Relaxed structures from a DFT study of one Sr atom on free-standing monolayer 1H-MoS2 with O in place of both S atoms of one column

They can include metastable forms and reference structures, such as a clean host or a free molecule. Learned potentials proposed many of the starting structures, and made any amorphous part.

A slab (Mo27O2S52Sr), relaxed in r2SCAN+rVV10:
82
Lattice="14.2758 8.2421 0 -14.2758 8.2421 0 0 0 17" pbc="T T F"
S -1.577 2.701 6.15
S 1.576 2.706 6.131
S 4.757 2.749 6.14
S 3.166 5.486 6.147
S 6.344 5.502 6.148
S 9.525 5.502 6.148
S -7.944 8.246 6.147
S -11.146 8.258 6.13
S -6.341 10.99 6.148
S 1.549 13.771 6.149
S -4.76 2.753 6.161
S -9.534 5.505 6.151
S -6.35 5.497 6.157
S -3.171 5.474 6.163
S -0.003 5.479 6.152
S -4.758 8.237 6.156
S -1.587 8.234 6.16
S 1.582 8.241 6.158
S 4.751 8.249 6.155
S 7.935 8.255 6.153
S 11.144 8.261 6.156
S -3.161 10.992 6.155
S 0 10.99 6.162
S 3.152 11.005 6.163
S 6.335 10.997 6.159
S -1.551 13.767 6.157
O 0.011 0.007 6.547
Mo -1.476 0.867 7.67
Mo 1.513 0.876 7.664
Mo -3.168 3.64 7.717
Mo 0.007 3.632 7.694
Mo 3.166 3.646 7.693
Mo -6.351 3.668 7.712
Mo 6.342 3.665 7.696
Mo -11.128 6.436 7.694
Mo -7.944 6.417 7.703
Mo -4.758 6.404 7.71
Mo -1.586 6.396 7.709
Mo 1.583 6.399 7.703
Mo 4.752 6.408 7.701
Mo 7.934 6.418 7.701
Mo 11.112 6.418 7.694
Mo -9.537 9.166 7.693
Mo -6.353 9.158 7.701
Mo -3.173 9.157 7.709
Mo -0.002 9.155 7.713
Mo 3.165 9.166 7.71
Mo 6.341 9.161 7.708
Mo 9.513 9.175 7.709
Mo -4.753 11.909 7.701
Mo -1.576 11.899 7.711
Mo 1.567 11.924 7.717
Mo 4.744 11.917 7.709
Mo 0.013 14.774 7.671
O 0.038 0.023 8.868
S 1.578 2.687 9.233
S 4.756 2.749 9.245
S 3.168 5.478 9.249
S 6.344 5.497 9.248
S 9.522 5.501 9.247
S -11.161 8.268 9.233
S -7.95 8.251 9.249
S 11.144 8.262 9.24
S -6.346 10.992 9.249
S -1.55 13.77 9.243
S -1.55 2.676 9.252
S -4.768 2.754 9.265
S -9.54 5.515 9.251
S -6.356 5.504 9.259
S -3.17 5.48 9.262
S 0.004 5.469 9.251
S -4.766 8.241 9.257
S -1.59 8.231 9.261
S 1.586 8.232 9.259
S 4.752 8.241 9.256
S 7.928 8.246 9.256
S -3.173 10.99 9.257
S 0 10.983 9.266
S 3.159 11.003 9.262
S 6.331 10.996 9.259
S 1.542 13.807 9.252
Sr 13.468 7.794 10.87

A slab (Mo27O2S52Sr), relaxed in r2SCAN+rVV10:
82
Lattice="14.2758 8.2421 0 -14.2758 8.2421 0 0 0 17" pbc="T T F"
S -1.58 2.705 6.119
S 1.579 2.705 6.118
S -9.529 5.504 6.145
S -6.351 5.496 6.149
S -3.175 5.481 6.139
S -0.001 5.483 6.128
S 3.174 5.481 6.139
S 6.35 5.496 6.148
S 9.527 5.504 6.144
S -4.765 8.241 6.148
S -1.59 8.237 6.142
S 1.588 8.237 6.142
S 4.763 8.241 6.148
S -11.148 8.261 6.134
S 11.147 8.262 6.134
S -9.516 10.984 6.146
S -6.342 10.99 6.15
S -3.165 10.994 6.145
S 0 10.983 6.142
S 3.163 10.995 6.146
S 9.514 10.984 6.147
S -1.555 13.765 6.139
S 1.553 13.765 6.14
S -7.95 8.25 6.153
S 7.948 8.251 6.153
S 6.34 10.991 6.151
O -0.001 0.017 6.527
Mo -0.001 14.784 7.646
Mo -1.495 0.879 7.654
Mo 1.494 0.878 7.653
Mo -3.166 3.645 7.689
Mo -0.001 3.637 7.669
Mo 3.165 3.645 7.689
Mo -6.346 3.663 7.701
Mo 6.344 3.663 7.7
Mo -11.121 6.436 7.686
Mo -7.942 6.416 7.7
Mo -4.758 6.404 7.697
Mo -1.586 6.397 7.687
Mo 1.584 6.397 7.687
Mo 4.756 6.405 7.696
Mo 7.94 6.416 7.699
Mo 11.12 6.435 7.685
Mo -0.001 9.15 7.696
Mo -9.542 9.165 7.705
Mo -6.353 9.158 7.702
Mo -3.174 9.158 7.697
Mo 3.172 9.158 7.697
Mo 6.351 9.158 7.703
Mo 9.541 9.164 7.706
Mo -4.75 11.911 7.698
Mo -1.572 11.897 7.696
Mo 1.569 11.898 7.697
Mo 4.748 11.911 7.699
O 0 0.033 8.848
S -1.562 2.693 9.22
S 1.561 2.693 9.219
S -4.753 2.752 9.25
S 4.751 2.752 9.249
S -9.536 5.508 9.242
S -6.349 5.498 9.249
S -3.166 5.479 9.241
S -0.001 5.468 9.23
S 3.165 5.478 9.241
S 6.347 5.498 9.249
S 9.534 5.507 9.242
S -4.76 8.238 9.249
S -1.588 8.227 9.242
S 1.587 8.227 9.243
S 4.758 8.238 9.249
S -11.189 8.262 9.242
S 11.188 8.261 9.242
S -6.34 10.993 9.25
S -3.167 10.991 9.247
S -0.001 10.973 9.249
S 3.164 10.992 9.247
S -1.551 13.778 9.224
S 1.548 13.78 9.226
S -7.948 8.247 9.252
S 7.946 8.247 9.252
S 6.338 10.993 9.251
Sr -0.01 15.608 10.882

A slab (Mo27O2S52Sr), relaxed in r2SCAN+rVV10:
82
Lattice="14.2758 8.2421 0 -14.2758 8.2421 0 0 0 17" pbc="T T F"
S -0.001 5.494 6.149
S -1.592 8.248 6.149
S 1.589 8.249 6.149
S -3.167 11.009 6.147
S -0.001 11 6.141
S 3.164 11.009 6.148
S -1.555 13.776 6.131
S 1.552 13.776 6.131
S -1.581 2.712 6.159
S 1.579 2.712 6.159
S -4.762 2.756 6.164
S 4.76 2.756 6.163
S -9.533 5.515 6.153
S -6.355 5.51 6.161
S -3.18 5.494 6.156
S 3.177 5.494 6.155
S 6.353 5.51 6.161
S 9.531 5.515 6.152
S -11.151 8.268 6.152
S -7.954 8.262 6.164
S -4.767 8.255 6.156
S 4.765 8.255 6.156
S 7.952 8.262 6.164
S 11.148 8.267 6.151
S -6.344 11.003 6.159
S 6.342 11.003 6.159
O -0.002 16.482 6.549
Mo -6.35 3.676 7.715
Mo -3.187 3.667 7.713
Mo -0.001 3.662 7.697
Mo 3.185 3.668 7.712
Mo 6.348 3.676 7.714
Mo -11.137 6.43 7.696
Mo -7.947 6.427 7.711
Mo -4.762 6.422 7.71
Mo -1.589 6.414 7.702
Mo 1.587 6.414 7.702
Mo 4.76 6.422 7.71
Mo 7.945 6.427 7.71
Mo 11.135 6.429 7.695
Mo -12.789 9.096 7.673
Mo 12.785 9.096 7.672
Mo -9.542 9.176 7.72
Mo -6.354 9.17 7.711
Mo -3.172 9.175 7.701
Mo -0.001 9.169 7.696
Mo 3.17 9.175 7.702
Mo 6.352 9.171 7.711
Mo 9.54 9.175 7.72
Mo -4.75 11.924 7.703
Mo -1.573 11.929 7.694
Mo 1.571 11.929 7.694
Mo 4.747 11.924 7.704
Mo -0.002 14.745 7.664
O -0.002 16.448 8.87
S -1.581 2.711 9.244
S 1.579 2.712 9.244
S -0.001 5.498 9.249
S -1.587 8.252 9.249
S 1.585 8.252 9.249
S -3.159 11.011 9.25
S -0.001 11.001 9.246
S -1.538 13.783 9.234
S 1.535 13.783 9.235
S -4.768 2.761 9.267
S 4.766 2.762 9.267
S -9.545 5.514 9.252
S -6.356 5.514 9.261
S -3.175 5.505 9.258
S 3.173 5.506 9.258
S 6.354 5.513 9.261
S 9.542 5.514 9.252
S -11.187 8.256 9.255
S -7.948 8.257 9.263
S -4.759 8.259 9.258
S 4.757 8.259 9.258
S 7.946 8.257 9.263
S 11.184 8.255 9.254
S -6.335 11.005 9.26
S 3.156 11.011 9.25
S 6.332 11.005 9.26
Sr 0.004 0.938 10.869
